Calculated properties

Task: estimate the r²SCAN+rVV10 result for a surface O atom (bonded to 3 Hf, and to Hf of the adsorbate; 1.3 Å below the adsorbate-free surface's top heavy atom) beside the adsorbed product of the step O-Hf(NMe2)3* → O-Hf(NMe2)(NMeCH2)* + HNMe2 (earlier: Hf(NMe2)4 binds at O-H and loses NMe2 as HNMe2) on hydroxylated m-HfO2(-111) slab with 2.3 singly coordinated and 2.3 bridge-bonded OH groups per nm² of surface (adsorbate coverage of 0.76 per nm²) (remark: the product may have lower forms).
Answer: shortest bond length O-Hf 2.22 Å, longest bond length O-Hf 2.30 Å and bond length O-Hf (to the adsorbate) 2.05 Å